## perovskite TlCrO3
r²SCAN+U+rVV10, without spin-orbit coupling, averaged at 300 K, over all directions results
direction-averaged hole mass: 3.13 m_0

## GeSeS (P21/c)
the study of doping limits (r²SCAN+rVV10, against HSE06's band edges) results
n-type doping limit below the conduction band minimum: -0.23 eV
p-type doping limit above the VBM: -0.05 eV
larger of the n-type and p-type doping limits: -0.05 eV

## Sc7Pt2S2 (Imm2), (013) surface
r2SCAN meta-GGA results
surface energy γ: 1.08 J/m2

## Ho3Tl5 (Cmcm, orthorhombic)
r2SCAN meta-GGA results
remark: 4f moments left out
total magnetic moment per atom: 0.00 Bohr magnetons per atom

## (102)-oriented famatinite Cu3SbS4 surface (I-42m, tetragonal)
PET-MAD, on structures that it relaxed and DFT didn't results
remark: on (102), O next to Cu, H to S
dissociative adsorption barrier of gas-phase H2O (MLIP, on MLIP-relaxed structures): 0.78 eV
dissociation barrier of adsorbed H2O (MLIP, on MLIP-relaxed structures): 1.32 eV
MLIP transition-state energy for H2O dissociation on MLIP-relaxed structures: 0.782 eV
MLIP energy of adjacent coadsorbed H2O fragments (MLIP-relaxed structures): 0.66 eV

## Pb15TiO17 (Pmm2, orthorhombic)
r²SCAN+rVV10 results
formation energy per atom: -1.47 eV per atom

## LaMoO4 (C2/c), (13-1) surface
r2SCAN meta-GGA results
surface energy γ: 0.85 J/m2

## spinel cadmium chromite (Fd-3m, cubic)
r2SCAN meta-GGA results
G: 56 GPa
modulus of elasticity in tension: 152 GPa

## Cu2TeCl2 (P-1, triclinic)
the study of doping limits (r²SCAN+rVV10, against HSE06's band edges) results
n-type doping limit below the conduction band minimum: -0.53 eV

## (100)-oriented Ti3TaC4 surface (Pm-3m, cubic)
r2SCAN meta-GGA results
surface energy γ: 1.74 J/m2

## Ni8ZnSi2 (C2/m, monoclinic)
r2SCAN meta-GGA results
G: 67 GPa
modulus of elasticity in tension: 181 GPa

## (100)-oriented ScCu3 surface (Pm-3m, cubic)
BEEF-vdW, on RPBE's structures results
S adsorption energy (BEEF-vdW): -3.89 eV